Calculated properties

formula	space group	system	theory	remark	highest zone-center phonon [cm-1]
C6H16ClIN2Zn	#15	external pressure of 3 GPa	rVV10	without LO-TO splitting	3113
PbGe3O8	#12	-	MACE-MPA-0 (machine-learned potential)	without LO-TO splitting	705
TiAg2Al	Fm-3m	-	HSEsol	without LO-TO splitting	242
C6F4Cl2	#14	-	r2SCAN+D3(BJ)-ATM	without LO-TO splitting	1642
ordered HfSn0.5Ge0.5O4	#65	-	GGA-PBEsol	without LO-TO splitting	781
Sn3NiFe2	#65	-	GGA-PBEsol	without LO-TO splitting	269
IrFe4	#87	-	PET-OMat-S (machine-learned potential)	without LO-TO splitting	284
NiCo4InSe8	#216	-	GGA-PBEsol	without LO-TO splitting	287